Simulation summary

RbCaCl3 (Pm-3m) / r2SCAN meta-GGA / bulk modulus: 27 GPa
Ba2Ca2Sb2O (I4/mmm, no. 139) / r2SCAN+rVV10 / bulk modulus: 45 GPa
NiAu2Zn (P4/mmm, no. 123) / r2SCAN meta-GGA / bulk modulus: 161 GPa
FeBPO4(OH)2 (P3_221, no. 154) / r2SCAN+U / bulk modulus: 96 GPa
Ta2RuPtSn2 (P-4m2) / r2SCAN meta-GGA / bulk modulus: 183 GPa
SrRu3Rh3As4 (P-6m2, no. 187) / GGA-PBE / bulk modulus: 178 GPa
Ti3Fe3Si2B (P-62m, no. 189) / GGA-PBE / bulk modulus: 191 GPa
Fr2PoSe4 (Cmcm, no. 63) / r2SCAN+rVV10 / bulk modulus: 19 GPa
Heusler Co2TiGa / r2SCAN meta-GGA / bulk modulus: 176 GPa
HoMg (Pm-3m) / GGA-PBE / bulk modulus: 41 GPa
ZrIrGe (Pnma, no. 62) / GGA-PBE / bulk modulus: 187 GPa
BeF2 (I-43m, no. 217) / r2SCAN meta-GGA / bulk modulus: 8 GPa; vs expt.: BeF2 (amorphous): bulk modulus 19 GPa (adiabatic)